Computed values

1. orthorhombic perovskite MgGeO3 (001) surface, 7.4 Å thin film: rigid-ion Morse (force field) surface energy γ 1.9 J/m^2
2. zinc-blende GaSb (F-43m, cubic), Ge substituting for Ga, doped with 25% germanium: WC calculated electronic gap between occupied and empty levels 0.000 eV